Cs2Rb2RhO4 (Cm) by HSE => maximum local spin moment 1.708 μB, median photon energy of the optical transitions 7.836 eV, alloy formation enthalpy from the C2/m parent compounds Cs4RhO4 and Rb4RhO4 6.894 meV/atom
fergusonite GdNbO4 by r²SCAN => maximum local spin moment 6.934 μB
Ba2UMnO6 (Fm-3m) by GGA-PBEsol => maximum local spin moment 3.734 μB
CsMoO3 (P21/m), (001) surface, 14.2 Å film by BLYP => maximum local spin moment 0.833 μB
Sb2AsS2 (C2/m), Mo_Sb defect (3-fold site), 1 of 12 replaced by r2SCAN+rVV10 (remark: doubtful) => maximum local spin moment 2.011 μB
ZnMoO4 (P2/c), As substituting for Zn, 1 in 4 by r²SCAN (remark: doubtful: differences from other cells or methods may come from unequal k-meshes, smearings or other settings) => maximum local spin moment 0.267 μB
HoCd2(11-20) (P6/mmm), 4.9 Å slab by GGA-PBEsol => maximum local spin moment 3.450 μB
LiLa2FeO6 (R-3) by r2SCAN+rVV10 (remark: not the ground state) => maximum local spin moment 2.438 μB